Calculated properties

| Crystal | Space group | Method | Result |
|---|---|---|---|
| BaGa4O7 | C2/c, no. 15 | HSE06 | calculated smallest valence-to-conduction band separation at the same k-point 4.25 eV; calculated band gap with SOC 4.25 eV |
| Cs2RbAu7 | Cmmm | r2SCAN | net spin moment 0.00 Bohr magnetons per atom |